DFT results

formula, system, theory, remark, result
biaxially strained H-passivated Si(001)-2×1 (ε = −3.0%), "neutral Sb atom on Si's site, 2.22 nm² cell", rev-vdW-DF2//r2SCAN+rVV10, "r2SCAN+rVV10 missed its lab check; a state is metallic, and so sensitive to the k-mesh", "segregation energy from the ninth atomic layer to the sixth atomic layer (negative if favourable) 0.00 eV; segregation energy from the ninth atomic layer to the top atomic layer, with that site's H gone to the gas as ½ H2 (negative if favourable) -1.28 eV"
2×1-reconstructed clean Si(001) surface at +1.5% biaxial in-plane strain, "neutral Ge atom on Si's site, 2.44 nm² cell", HSE06-D3(BJ)//r2SCAN+rVV10, r2SCAN+rVV10 missed its lab check, "ΔE(9→6), negative when favorable 0.00 eV"
"H-covered Si(001)-2×1, strained by −3.0% in its plane", "neutral C atom on Si's site, 2.22 nm² cell", rev-vdW-DF2//r2SCAN+rVV10, r2SCAN+rVV10 missed its lab check, "ΔE(9→6), negative when favorable -0.04 eV"